Computed values

rVV10 gives ordered W$_{0.75}$Mo$_{0.25}$Se$_{1.75}$Te$_{0.25}$ in Cm (shear strain of +3.38% between the [001] and [010] directions) a mean electron mass of 0.59 electron masses. SCAN predicts that PbCaZr$_2$O$_6$ in I$\bar{4}$2m (remark: doubtful) has a mean electron mass of 0.47 electron masses. r2SCAN+rVV10 predicts that HfSi$_5$C$_6$ in P3m1 has a mean electron mass of 1.05 electron masses. revTPSS predicts that ordered Ge$_{0.5}$Si$_{0.5}$O$_2$ in I$\bar{4}$ ((110) in-plane biaxial strain of -1.2%) has a mean electron mass of 0.54 electron masses. PW91 gives Cs$_2$InSbBrCl$_5$ in I4mm a mean electron mass of 0.24 electron masses. r2SCAN gives silver metaphosphate in Fd$\bar{3}$m a mean electron mass of 0.32 electron masses. GLLB-SC gives sodium germanate in Cmc2$_1$ (+3% biaxial strain in (001), no Poisson relaxation) a mean electron mass of 0.55 electron masses. PBEsol predicts that Pb2O3 in Cmcm (+1% uniaxial strain along [100]) has a mean electron mass of 0.50 electron masses. r2SCAN gives ordered Ge$_{0.25}$Si$_{0.75}$O$_2$ in P3 ((0001) in-plane biaxial strain of -1.5%) a mean electron mass of 0.60 electron masses. PBEsol gives a sheet of lead selenide (uniaxial ΔL/L$_0$ = -0.5% along the in-plane direction orthogonal to a shortest lattice vector) a mean electron mass of 0.11 electron masses. PBE gives cesium lithium chromate in F$\bar{4}$3m a mean electron mass of 3.47 electron masses. PBEsol gives RbSn$_2$Sb$_3$O$_{12}$ in R$\bar{3}$ a mean electron mass of 0.38 electron masses. PBEsol gives AlGaO$_3$ in R$\bar{3}$ ((0001) in-plane biaxial strain of -1.5%) a mean electron mass of 0.33 electron masses. LDA gives ordered In$_{0.5}$GaAl$_{0.5}$O$_3$ in R3 a mean electron mass of 0.25 electron masses. vdW-DF-cx predicts that Zr3Ge3N8 in R-3m has a mean electron mass of 0.52 electron masses. r2SCAN predicts that PbHfSi3O9 in P-6c2 has a mean electron mass of 1.56 electron masses.